DFT results

Within harmonic transition-state theory on rev-vdW-DF2, dissociation of adsorbed Al(CH2CHCH2)(N(CH3)2) into adsorbed Al(CH2CHCH2) and adsorbed N(CH3)2 on Al/Ir-terminated IrAl(110) (remark: this method missed its lab check on barriers) is found to have a log10 kf(200 °C) in s⁻¹ of 2.6, a log10 kf(300 °C) in s⁻¹ of 4.6, a log10 kf(400 °C) in s⁻¹ of 6.0 and a log10 of the reverse rate coefficient in s⁻¹ per surface site at 300 °C, for unit coverages of the reacting species of 10.5.